With SCAN, we obtain for AgInGe2O6 in R-3 a calculated VBM–CBM gap of 1.41 eV.
Calculations on titanium dioxide (anatase) with GW (G0W0 from PBE) yield a calculated VBM–CBM gap of 3.52 eV. As measured, it has a band gap of 3.2 eV (anatase).
With r²SCAN+rVV10, we obtain for the niobium molybdenum rhenium sulfide NbMo2ReS8 in P3m1, no. 156 (-1.5% biaxial strain in the (0001) plane) a calculated VBM–CBM gap of 0.00 eV.
Calculations on MnCoPtCu intermetallic in Pmmm, no. 47 with revPBE yield a calculated VBM–CBM gap of 0.00 eV.
With PBE, we obtain for ordered Cs0.5Li0.5TaO3 in Fm-3m, no. 225 (at 2.5 GPa) a calculated VBM–CBM gap of 2.08 eV.
Calculations on In3Sb2As in P3m1, no. 156 with LDA yield a calculated VBM–CBM gap of 0.00 eV.
With LAK, we obtain for the potassium lead tin oxide K2PbSnO3 in C2, no. 5 (-1% biaxial strain in the (001) plane) a calculated VBM–CBM gap of 1.53 eV.
With PBEsol, we obtain for ZnPbAl in P4mm a calculated VBM–CBM gap of 0.00 eV.
Calculations on Zn3SeTe2 in P3m1, no. 156 with PBEsol+D3 yield a calculated VBM–CBM gap of 0.71 eV.
With PBE, we obtain for the calcium manganese bismuth bromide CaMnBiBr in Pmm2, no. 25 (remark: not the ground state) a calculated VBM–CBM gap of 0.00 eV.
Calculations on Ge3Sb4 in P63/m, no. 176 with revPBE yield a calculated VBM–CBM gap of 0.00 eV.
Calculations on Ni2Ge (dinickel germanide) in P63/mmc, no. 194 (on the lattice of Pt2Ge) with AM05 yield a calculated VBM–CBM gap of 0.00 eV.
Calculations on SnHfSiO6 in P2, no. 3 with HSE06@PBE yield a calculated VBM–CBM gap of 5.44 eV.
With PBE, we obtain for ordered Sc0.25Ga0.25Al0.5N in Pm, no. 6 (+1.5% uniaxial strain along [010]) a calculated VBM–CBM gap of 2.98 eV.
Calculations on the zirconium hafnium platinum selenide ZrHfPtSe6 in R3, no. 146 with HSE06@PBE yield a calculated VBM–CBM gap of 1.13 eV.
Calculations on CsPbBr3 (cesium lead bromide) in Pm-3m, no. 221 (on the lattice of CsPbI3) with PBE+D3 yield a calculated VBM–CBM gap of 2.06 eV.